Q: What does DFT (r2SCAN) give for the 151Eu Mössbauer spectrum of triclinic EuRhF6 [P-1]?
A: The Eu isomer shift δ (vs. EuF3) is -1.1 mm/s.